DFT results

formula	case	theory	shortest iridium-iridium bond from adsorbate to surface [Å]	nearest-neighbour C_ads–Ir_surf distance [Å]	longest Ir–N bond in the adsorbed species [Å]	longest C–N bond in the adsorbed species [Å]	d(C–C) in the adsorbate [Å]	Ir–C bond distance in the adsorbate [Å]
Ir(Me-amd)(CO)2 adsorbed on Ir(111)	Me-amd: N,N'-dimethylacetamidinate	rev-vdW-DF2	2.55	1.95	2.05	1.44	1.49	2.07